DFT results

Ba8MgNi7F32 (P1) / r2SCAN+U / volume 14.6 Å³ per atom
Ca3Fe3N5 (P1) / r2SCAN / net magnetic moment μ 0.00 μB/atom
SrCaSn (Pnma) / HSE06 / theoretical Eg 0.64 eV
PrPt2Zn4 (P42/mnm), (301) surface / r2SCAN / vacuum work function 3.71 eV
Cu4CdZnSn2S8 (P-42m) / r2SCAN / shear modulus G 28 GPa / Young's modulus 75 GPa
Bi4Sb2S9(11-2) (C2/c) / the study of adsorption in HSE06 (starting from r2SCAN+rVV10's structures) / ΔE_ads(CO) at the HSE06 level -0.05 eV
AlSiCN (Pmn2_1) / r2SCAN+rVV10 / net magnetic moment μ 0.00 μB/atom
CuInSnSe4 (I-4) / the study of doping limits (r2SCAN, against HSE06's band edges) / n-type doping limit (E_CBM − EF) 0.197 eV / Fermi-level limit for hole doping, measured upward from the top of the valence band 0.41 eV
Mn2Pt5Zn (Pbam) / r2SCAN / formation energy from the elements -0.60 eV atom⁻¹
PbSnTe2(10-14) (R-3m) / r2SCAN+rVV10 / surface energy per unit area 0.34 J/m2
Ba3Ge2N2 (P21/m) / r2SCAN / crystallographic density Dx 5.33 g/cm3 / formation energy with respect to competing phases -28 meV atom⁻¹ / cohesive energy 4.11 eV atom⁻¹ / DOS at the Fermi level 0.20 per eV per atom
Ba2GaAl (Cmcm) / r2SCAN / net magnetic moment μ 0.00 μB/atom
Ti4CuO2(10-13) (P-3m1) / r2SCAN / surface energy per unit area 1.68 J/m2
TcCo5Al2 (I4/mmm) / r2SCAN / elongation of the equilibrium crystal habit 1.015 / flatness of the minimum-surface-energy crystal shape 1 / area-averaged γ of the equilibrium crystal shape (ECS) 2.38 J/m2 / formation energy of a 5 nm nanoparticle 0.044 eV atom⁻¹ / sphericity Ψ of the equilibrium particle shape 0.95
MgRh2Ge (Fm-3m), (110) surface / RPBE / RPBE adsorption energy of O 0.62 eV / RPBE adsorption energy of N 0.73 eV / RPBE adsorption energy difference E_ads(N) − E_ads(O) 0.114 eV
MgAl2O4 spinel / GW (G₀W₀@r2SCAN) / theoretical Eg 8.80 eV